Simulation summary

Compound & Symmetry & Case & Theory & Remark & Solute–vacancy binding enthalpy at 0 K (positive when the pair is bound) [eV] \\
\hline
NiSi2 & Fm-3m & vacancy-assisted La migration, on Si's site, paired with a vacancy of Si & PBEsol on r2SCAN geometries & not checked against measurements & 2.88 \\